Calculated properties

crystal; system; theory; remark; result
gaseous Fe(CO)3(NH3); name: amminetricarbonyliron; G0W0@ωB97X-D3(BJ)//ωB97X-D3(BJ); not checked against measurements; "binding energy of occupied level 7 (counted from the highest, with levels of like energy grouped) 13.6 eV; binding energy of occupied level 8 (counted from the highest, with levels of like energy grouped) 13.7 eV; binding energy of occupied level 9 (counted from the highest, with levels of like energy grouped) 13.9 eV; binding energy of occupied level 10 (counted from the highest, with levels of like energy grouped) 14.8 eV; binding energy of occupied level 11 (counted from the highest, with levels of like energy grouped) 15.1 eV; binding energy of occupied level 12 (counted from the highest, with levels of like energy grouped) 15.5 eV"
F–Si(111) (one Si–F bond per top-layer atom); "B atom (in BCl2; bonded to 2 Cl, and to F of the surface) of reacted BCl3 (split into BCl2F (with F from the slab, with no bond to the surface) and Cl (on Si)), coverage 0.87 per nm²"; HSE06 ΔSCF on r²SCAN+rVV10 geometries; "not checked against measurements; an idealized termination; other products may be lower"; core-level B 1s binding-energy shift (relative to B bonded to 3 Cl in gaseous BCl3) -0.09 eV
hexagonal InN; indium monovacancy (V_In), charge -3; r²SCAN + T-matrix; "not checked against measurements; the defect's scattering is probably a little low; a charged defect's resonance can depend on the cell's size; a lower structure may have been missed; this charge state may not be the stable one"; lowest resonant phonon-scattering frequency (sharp or broad, from the scattering phase shifts) 2.4 THz
rutile-phase TiO2 containing 2 Sc and 1 W in place of Ti atoms per 16 formula units; lowest arrangement found, stress-free, space group Cm, the ideal rutile cell's axes a ≤ b, single domain at 0 K and fixed strain; r²SCAN+rVV10 with PBEsol's Born charges and ε∞; "this method missed its lab check; the rutile cell can't hold a distortion that may lower it; functionals disagree on how polar it is; the cell is polar, so this may be a frozen ferroelectric's response; undoped rutile TiO2 comes out much too soft"; "permittivity between fields of ±1 MV/cm (along b) 171; polarization induced by 1 MV/cm (along b, in the stiffer sense) 14.40 μC/cm²; energy density stored at 1 MV/cm (along b, in the stiffer sense) 5.67 J/cm³; polarization induced by 1 MV/cm (along b, in the softer sense) 15.64 μC/cm²; energy density stored at 1 MV/cm (along b, in the softer sense) 6.17 J/cm³"
a 3-atom Mg cluster on bare wurtzite ZnO(10-10); lowest heaped or upright form; r²SCAN+rVV10; -; "shortest Mg-Mg distance within the cluster 3.12 Å; shortest distance to a surface O atom 1.98 Å; net Bader charge on the cluster 2.39 e; net Hirshfeld spin moment on the cluster 0.8 μB; adhesion energy against the free cluster frozen in this shape (positive if bound) 5.07 eV"
gaseous La(NHMe)3; name: tris(methylamido)lanthanum; G0W0@ωB97X-D3(BJ)//ωB97X-D3(BJ); not checked against measurements; "binding energy of occupied level 1 (counted from the highest, with levels of like energy grouped) 7.6 eV; binding energy of occupied level 2 (counted from the highest, with levels of like energy grouped) 8.1 eV; binding energy of occupied level 3 (counted from the highest, with levels of like energy grouped) 10.1 eV; binding energy of occupied level 4 (counted from the highest, with levels of like energy grouped) 10.4 eV; binding energy of occupied level 5 (counted from the highest, with levels of like energy grouped) 13.3 eV; binding energy of occupied level 6 (counted from the highest, with levels of like energy grouped) 13.6 eV"
SiH2Cl2 adsorbed on Si-terminated PtSi(011) (axes b < a < c) precovered with 5.1 F per nm²; 1.58 nm² cell; r²SCAN+rVV10//rev-vdW-DF2; the same calculation in rev-vdW-DF2 missed its lab check on clean surfaces; "adsorption energy (negative if bound) -0.42 eV; change in adsorption energy from the clean surface (positive if weaker) -0.02 eV"
initially bare rutile GeO2(110), after replacing 2.8 O per nm² by 2 F each; 1.07 nm² cell; RPBE//r²SCAN+rVV10; sensitive to the slab's thickness; shift of the vacuum level from the unmodified surface (against the potential deep in the slab) 0.73 eV